First-principles data

Within r²SCAN+rVV10, initially bare bixbyite In2O3(111), after adsorbing 6.8 HBr per nm² (1.78 nm² cell) (remark: a rebuilt layer, which a real surface needn't reach; from a provisional projection) is found to have an average ICOHP of the intact O–In back bonds before surface modification (lifted surface O bonded to 1 added H) of -4.16 eV and an average ICOHP of the intact O–In back bonds after modification for a lifted surface O atom bonded to 1 added H of -3.68 eV.
Within r²SCAN+rVV10, H adsorbed on clean InP(110), coverage 16.3 nm⁻² (1.47 nm² cell) (remark: a rebuilt layer, which a real surface needn't reach; from a provisional projection) is found to have a baseline mean ICOHP per surviving P–In back bond, prior to modification, surface P that goes on to bond 1 added H of -4.38 eV and an average P-In back-bond ICOHP after surface modification (unbroken bonds, surface P with 1 added H) of -4.37 eV.